Q: What does r2SCAN+U+rVV10 fit to orders, Monte Carlo give for NaFeCl4 (P212121, No. 19)?
A: The Néel temperature T_N from a fit to the energies of magnetic orderings is 12 K.

Q: What does r2SCAN+U fit to orders, Monte Carlo give for TlSr2MnO5 (Ima2, No. 46) (transition: Néel)?
A: The Néel temperature T_N from a fit to the energies of magnetic orderings is 202 K.

Task: estimate the r2SCAN+rVV10 fit to orders, Monte Carlo result for LiMn4AsTe3 (P2221, No. 17) (transition: Néel).
Answer: Néel temperature T_N from a fit to the energies of magnetic orderings 368 K

Task: estimate the r2SCAN fit to orders, Monte Carlo result for Cr2O3 (R-3c) (transition: Néel).
Answer: Néel temperature T_N from a fit to the energies of magnetic orderings 267 K
In experiments on it, the Néel temperature is 310 K (corundum).